Computed values

- tetragonal GdAuTe2 (space group P-421m): HSE06 calculated E_gap 0.87 eV